Zn7CaO8 (P3m1)
functional: r2SCAN+rVV10
calculated density: 5.29 g/cm^3
decomposition energy ΔEd (compound minus competing phases): 43 meV atom⁻¹
cohesive energy: 4.12 eV/atom

Ru3La7 (Pnma), (010) facet
functional: r2SCAN+rVV10
γ_surf: 0.92 J/m2

Ga4ZnCo3 (Pmmm)
functional: r2SCAN
net magnetic moment μ: 0.00 μB/atom

Pb2HfF8 (C2/m)
functional: r2SCAN
volume: 16.9 Å³/atom